Computed values

With transition-state theory on HSE06-D3(BJ)//r2SCAN+rVV10 with a CCSD(T) cluster correction, we obtain for the reaction O-Ti(OMe)3* + H2O → O-Ti(OH)(OMe)2* + MeOH (co-reactant's ligand exchange; following O-H* + Ti(OMe)4 → O-Ti(OMe)3* + MeOH; the grafted Ti is bonded to one O and one OH of the surface) on α-cristobalite SiO₂(101) with a single-silanol density of 4.9 nm⁻² (A_cell = 1.63 nm²) (remark: r2SCAN+rVV10 missed its lab check on barriers; the products lie above the transition state) a log10 of the rate constant of crossing the barrier in s⁻¹ (from the adsorbed state, 400 °C) of 9.3.

With transition-state theory on r2SCAN+rVV10, we obtain for the reaction AsH3(g) → AsH2* + H* (dissociative adsorption; AsH2 goes to the In atom and H to the P atom) at two top atoms that face each other across a trough (bare In and bare P) on clean (110) InP (A_cell = 1.47 nm²) (remark: this method missed its lab check on barriers) a log10 of the rate constant of crossing the barrier in s⁻¹ (from the adsorbed state, 400 °C) of 10.6, a log10 of the rate constant of crossing the barrier in s⁻¹ (from the adsorbed state, 550 °C) of 10.9 and a log10 of the rate constant of crossing the barrier in s⁻¹ (from the adsorbed state, 700 °C) of 11.1.

Calculations on the etch step (*Si)GeF3 → *SiF + GeF2(g) (GeF2 leaving) on H-terminated Si(111) (one H per surface Si atom) (A_cell = 1.15 nm²) with transition-state theory on HSE06-D3(BJ)//r2SCAN+rVV10 (remark: r2SCAN+rVV10 missed its lab check on barriers) yield a log10 of the rate constant of crossing the barrier in s⁻¹ (25 °C) of -8.3, a log10 of the rate constant of crossing the barrier in s⁻¹ (250 °C) of 0.9 and a log10 of the rate constant of crossing the barrier in s⁻¹ (600 °C) of 5.8.

With transition-state theory on rev-vdW-DF2//r2SCAN+rVV10, we obtain for the reaction O-H* + AlCl3 → O-AlCl2* + HCl (first ligand exchange) on monoclinic ZrO₂(1̄11) bearing 2.3 terminal OH, 2.3 bridging OH and 2.3 H₂O per nm² (hydroxylated) (A_cell = 1.33 nm²) (remark: r2SCAN+rVV10 missed its lab check on barriers; a higher saddle may lie on the way; other bonds change too; the products lie above the transition state) a log10 of the rate constant of crossing the barrier in s⁻¹ (from the adsorbed state, 100 °C) of 0.1, a log10 of the rate constant of crossing the barrier in s⁻¹ (from the adsorbed state, 200 °C) of 2.7, a log10 of the rate constant of crossing the barrier in s⁻¹ (from the adsorbed state, 300 °C) of 4.4 and a log10 of the rate constant of crossing the barrier in s⁻¹ (from the adsorbed state, 400 °C) of 5.6.

With transition-state theory on HSE06-D3(BJ)//r2SCAN+rVV10 with a CCSD(T) cluster correction, we obtain for the etch step (*N)3Si(NH2) + HF(g) + H2O(g) → (*N)3SiF + H2O(g) + NH3(g) (HF replacing NH2, with H2O as the proton's relay) on β-Si₃N₄(101̄0) with 4.5 × 10¹⁴ NH₂/cm² and 4.5 × 10¹⁴ NH/cm² (A_cell = 1.32 nm²) (remark: r2SCAN+rVV10 missed its lab check on barriers; a proton is already shared or passed in the adsorbed state) a log10 of the rate constant of crossing the barrier in s⁻¹ (from the adsorbed state, 25 °C) of -0.4, a log10 of the rate constant of crossing the barrier in s⁻¹ (from the adsorbed state, 250 °C) of 5.8 and a log10 of the rate constant of crossing the barrier in s⁻¹ (from the adsorbed state, 600 °C) of 9.2.

With transition-state theory on r2SCAN+rVV10, we obtain for the reaction F* + H* → HF(g) (recombinative desorption) at two neighbouring top atoms (Ge-F and Ge-H) on otherwise H-covered Ge(111) (1.25 nm² cell) (remark: this method missed its lab check on barriers; the products lie above the transition state) a log10 of the rate constant of crossing the barrier in s⁻¹ (300 °C) of -2.9, a log10 of the rate constant of crossing the barrier in s⁻¹ (400 °C) of -0.5 and a log10 of the rate constant of crossing the barrier in s⁻¹ (500 °C) of 1.3.

Calculations on the reaction O-H* + InMe3 → O-InMe2* + CH4 (first ligand exchange) on hydroxylated α-Al₂O₃(0001) with 5.1 terminal and 5.1 bridging OH per nm² (A_cell = 1.37 nm²) with transition-state theory on HSE06-D3(BJ)//r2SCAN+rVV10 (remark: r2SCAN+rVV10 missed its lab check on barriers) yield a log10 of the rate constant of crossing the barrier in s⁻¹ (from the adsorbed state, 300 °C) of 8.1 and a log10 of the rate constant of crossing the barrier in s⁻¹ (from the adsorbed state, 400 °C) of 8.8.